DFT results

Q: What does LDA give for a cell of 16 MgO formula units in the NaCl structure with 4 Be substituting for Mg (one quasi-random cell, (001) film clamped to the lattice of NbN, space group P1, pseudocubic axes a ≤ b) (remark: not checked against measurements; the rock-salt cell is far from its ideal form)?
A: The maximum deviation of the cell angles from 90° is 1.5 °.